## GeSiO4 (space group Cmmm), (010) surface, 6.1 Å film
LDA results
surface energy γ: 1.1 J m⁻²

## Sr4Zn(101) slab (space group I4/m), film thickness 11.2 Å
WC results
remark: doubtful: it includes the strain energy of another functional's geometry
surface energy γ: 0.8 J m⁻²

## In5Cl3I2(010) slab (space group C2/m), film thickness 9.5 Å
r2SCAN results
surface energy γ: 0.1 J m⁻²

## CuClI(100) slab (space group P-1), film thickness 8.1 Å
PBEsol results
surface energy γ: 0.3 J m⁻²

## LaZnAl(001) slab (space group C2/m), film thickness 10.9 Å
MACE-MPA-0 (machine-learned potential) results
surface energy γ: 0.7 J m⁻²

## YZrGe(100) slab (space group P4/nmm), film thickness 8.3 Å
HSE12s results
remark: doubtful: it includes the strain energy of another functional's geometry
surface energy γ: 1.6 J m⁻²

## BaRh2Zn(11-20) slab (space group R-3m), film thickness 4.4 Å
HSE06 results
remark: doubtful: it includes the strain energy of another functional's geometry
surface energy γ: 1.0 J m⁻²

## HfTaSi (space group P4/nmm), (100) surface, 9.5 Å film
rev-vdW-DF2 results
remark: doubtful: it includes the strain energy of another functional's geometry
surface energy γ: 2.7 J m⁻²

## La3NiSi3(010) slab (space group Imm2), film thickness 4.3 Å
r2SCAN results
surface energy γ: 1.3 J m⁻²

## V2W(10-10) slab (space group P-3m1), film thickness 3.7 Å
r2SCAN results
surface energy γ: 3.0 J m⁻²

## ScPtNiSn(110) slab (space group F-43m), film thickness 4.5 Å
PET-OMat-S (machine-learned potential) results
surface energy γ: 0.9 J m⁻²

## KNa2CrO4(100) slab (space group I-42m), film thickness 11.5 Å
PET-OMat-S (machine-learned potential) results
surface energy γ: 0.4 J m⁻²

## Y3PtIn3Sn2(10-10) slab (space group P-62m), film thickness 19.5 Å
r2SCAN results
surface energy γ: 0.7 J m⁻²

## YTiIr2Al(100) slab (space group I-4m2), film thickness 4.0 Å
HSE06 results
remark: doubtful: it includes the strain energy of another functional's geometry
surface energy γ: 1.7 J m⁻²

## ZnVO3(001) slab (space group P-1), film thickness 15.0 Å
MS1 results
remark: doubtful: it includes the strain energy of another functional's geometry
surface energy γ: 0.5 J m⁻²

## MnCo3 (space group P-6m2), (11-20) surface, 6.1 Å film
MEAM (force field) results
surface energy γ: 1.9 J m⁻²

## Hf4MoPd3(110) slab (space group P4/mmm), film thickness 9.2 Å
r2SCAN results
surface energy γ: 1.8 J m⁻²

## BeCu (space group Pm-3m), (110) surface, 20.7 Å film
r2SCAN results
surface energy γ: 2.0 J m⁻²

## Hg5SeTe4 (space group I-4), (100) surface, 20.3 Å film
LDA results
remark: doubtful: it includes the strain energy of another functional's geometry
surface energy γ: 0.4 J m⁻²

## Sc3Pd2Cu (space group P-3m1), (10-10) surface, 4.0 Å film
r2SCAN results
surface energy γ: 1.5 J m⁻²

## InGa4As4Sb(100) slab (space group Imm2), film thickness 4.1 Å
PET-OMAD-S (machine-learned potential) results
surface energy γ: 0.5 J m⁻²

## TaNb2VN4 (space group P-6m2), (11-20) surface, 7.2 Å film
MACE-MPA-0 (machine-learned potential) results
surface energy γ: 2.2 J m⁻²

## ZnTe (zinc telluride), (110) face, film thickness 17.1 Å
LDA results
surface energy γ: 0.4 J m⁻²
observed: surface energy 0.56 J/m² ((110) face, fracture energy, fracture experiments)

## EuHg(110) slab (space group Pm-3m), film thickness 10.7 Å
HISS results
remark: doubtful: it includes the strain energy of another functional's geometry
surface energy γ: 0.5 J m⁻²